crystal; symmetry; method; remark; result
AuRu2La6; C2/m; DFT (r2SCAN); -; "plasma frequency 2.98 eV; Fermi velocity v_F (rms) 3.25 ×10⁵ m/s; bulk resistivity × electron mean free path 19.3 ×10⁻¹⁶ Ω m²; lowest Drude plasma frequency 2.85 eV; max. plasma freq. 3.08 eV; ρλ along the most favorable axis 18.9 ×10⁻¹⁶ Ω m²"
Zr3Co8Ir; R3m; DFT (r2SCAN); -; "C11 266 GPa; C12 158 GPa; C13 121 GPa; C33 307 GPa; C44 55.7 GPa; C14 -2.8 GPa"
Mg5HfPt6; Cmmm; DFT (r2SCAN); -; "average Bader charge of Mg 1.62 e; average Bader charge of Hf 1.87 e; average Bader charge of Pt -1.66 e"
NiCdTl2F6; Fm-3m; r2SCAN+U; -; volume 15 Å^3/atom
silver tetracyanoaurate (AgAu(CN)4); P2/c; hybrid DFT (HSE06); -; "calculated minimum direct band gap 4.21 eV; calculated SOC-corrected band gap 3.99 eV; calculated E_g^dir (with SOC) 4.11 eV"
Mo8P5; Pm; DFT (r2SCAN); -; "plasma frequency 2.92 eV; Fermi velocity v_F (rms) 2.92 ×10⁵ m/s; bulk resistivity × electron mean free path 18.9 ×10⁻¹⁶ Ω m²; lowest Drude plasma frequency 1.69 eV; max. plasma freq. 4.41 eV; ρλ along the most favorable axis 9.01 ×10⁻¹⁶ Ω m²"
SnZr4Se8; R-3m; r2SCAN+rVV10; -; "occupation n_4d per Zr atom 2.8; occupation n_5s per Sn atom 1.8; tin 5s band centre (filled states only, Fermi level at zero) -6.62 eV; occupation n_5p per Sn atom 1.6; occupation n_4p per Se atom 4.5; selenium 4p band centre (filled states only, Fermi level at zero) -3.73 eV"
InNaGeSe4; I-4; r2SCAN+rVV10; -; CBM effective mass 0.29 m₀
Ru3TiO8; Immm; DFT (r2SCAN); -; "C44 35.6 GPa; C55 113 GPa; C66 121 GPa"
InMgY6; P4/mmm; DFT (r2SCAN); -; "NN Y–In separation 3.46 angstrom; d_NN(Y–Y) 3.46 angstrom; NN Y–Mg separation 3.47 angstrom"
NbTi2Te; P4/mmm; DFT (r2SCAN); -; bulk modulus B_0 134 GPa
Hf5Ge4; P63/mcm; DFT (r2SCAN); -; "average Bader charge of Hf 1.24 e; average Bader charge of Ge -1.55 e"
NpAg2Tl2S4; C2/m; DFT (r2SCAN); -; "electron effective mass for density of states calculations 5.4 m₀; effective DOS N_c (T = 300 K) 3.2e+20 cm⁻³; energy of the next same-spin conduction band above the lowest conduction band 0.00 eV; ΔE from CBM to opposite-spin CBM 0.68 eV; hole mass 1.2 m₀; valence band DOS mass 1.1 m₀"
Rh2Mg11; I-43m; DFT (r2SCAN); -; "C11 103 GPa; C12 34.1 GPa; C44 27.9 GPa"
CoPt6Cu; Fm-3m; DFT (r2SCAN); -; "real dielectric function ε_1(633 nm) -19; imaginary dielectric function ε_2(633 nm) 23"
Bi3Rh3Nb2Mg; Cc; DFT (r2SCAN); -; "C11 202 GPa; C12 97.4 GPa; C13 94.1 GPa; C22 197 GPa; C23 98.8 GPa; C33 200 GPa"
Pd2MgSrGe2; P-3m1; DFT (r2SCAN); -; "germanium electric field gradient (V_zz) 2.98 ×10²¹ V/m²; η of the EFG at Ge 0.00; magnitude of the Ge quadrupole coupling constant 14.1 MHz; highest ν_NQR(Ge) 2.35 MHz"
RuLa3N; Pnma; DFT (r2SCAN); -; "plasma frequency 2.33 eV; Fermi velocity v_F (rms) 2.99 ×10⁵ m/s; bulk resistivity × electron mean free path 29.4 ×10⁻¹⁶ Ω m²; lowest Drude plasma frequency 1.84 eV; max. plasma freq. 2.67 eV; ρλ along the most favorable axis 23.6 ×10⁻¹⁶ Ω m²"
ZrMgSc2O; P4/mmm; DFT (r2SCAN); metallic, and in good metals electrons carry most of the heat; "Wiedemann–Franz estimate of κ_e at T = 300 K 21 W/(m K); Pugh's ratio B/G 1.62; speed of sound (longitudinal) 6.70 km s⁻¹; v_t 3.90 km s⁻¹; average sound velocity 4.33 km s⁻¹; Debye characteristic temperature 492 K; glass limit of κ_lat 1.2 W/(m K)"
LiFeF6; P42nm; hybrid DFT (HSE06); -; calculated bandgap 3.7 eV
RaHfAs2O8; C2/m; DFT (r2SCAN); -; CBM effective mass 0.48 m₀
Sn6Co3Fe2Mn; P2/m; DFT (r2SCAN); -; "manganese electric field gradient (V_zz) -4.86 ×10²¹ V/m²; η of the EFG at Mn 0.54; magnitude of the Mn quadrupole coupling constant 38.8 MHz; highest ν_NQR(Mn) 11.1 MHz"
Al5Mn2Zr; I4/mmm; DFT (r2SCAN); -; "average Bader charge of Zr 0.81 e; average Bader charge of Mn -0.74 e; average Bader charge of Al 0.13 e"
FeZnAg2F7; Imma; r2SCAN+U; -; average spin moment per Fe atom including induced moments 5 Bohr magnetons
MgNiZn11; C2/m; DFT (r2SCAN); -; C46 -3.8 GPa
Tc2TlLiO8; C2/m; DFT (r2SCAN); -; CBM effective mass 1.90 m₀
LiFrSe; P4/nmm; r2SCAN+rVV10 shifted to the HSE06 gap; -; "direct absorption edge (α = 1 μm⁻¹) 2.96 eV; calculated optical absorption onset relative to E_g 0.10 eV; direct absorption edge (α = 10 μm⁻¹) 3.75 eV; direct optical absorption coefficient α at λ = 589 nm 0.00 per μm; ideal solar cell efficiency for a 0.5 μm thick absorber with direct absorption only 4.8 %"
Ir3RuSr8O16; I-4; DFT (r2SCAN); -; DOS at E_F with SOC 0.19 per eV per atom
Pb3HgGd2; Cmmm; DFT (r2SCAN); -; "N_5d(E_F) of Gd in states/(eV·Gd atom) 0.60; N_4f(E_F) of Gd in states/(eV·Gd atom) 0.058; N_5d(E_F) of Hg in states/(eV·Hg atom) 0.020; N_6s(E_F) of Pb in states/(eV·Pb atom) 0.033; N_6p(E_F) of Pb in states/(eV·Pb atom) 0.38"
Ni3Zn2Ga; P4/mmm; DFT (r2SCAN); -; "occupation n_3d per Ni atom 9.0; nickel 3d band centre (filled states only, Fermi level at zero) -2.00 eV; occupation n_3d per Zn atom 10; zinc 3d band centre (filled states only, Fermi level at zero) -7.51 eV; occupation n_4s per Ga atom 1.1; gallium 4s band centre (filled states only, Fermi level at zero) -7.90 eV"
Ga2Zn5Ag5; C2/m; DFT (r2SCAN); -; "imaginary dielectric function ε_2 (interband only) at 0.5 eV 92; imaginary dielectric function ε_2 (interband only) at 0.75 eV 70; imaginary dielectric function ε_2 (interband only) at 1 eV 58; imaginary dielectric function ε_2 (interband only) at 1.25 eV 45; imaginary dielectric function ε_2 (interband only) at 1.5 eV 32; imaginary dielectric function ε_2 (interband only) at 2 eV 18"
Sb3O4F; Cc; DFT (r2SCAN); -; "occupation n_5s per Sb atom 1.5; Sb 5s-band center vs. VBM (occupied states) -5.99 eV; occupation n_5p per Sb atom 1.5; Sb 5p-band center vs. VBM (occupied states) -3.62 eV; occupation n_2p per O atom 5.0; O 2p-band center vs. VBM (occupied states) -3.25 eV"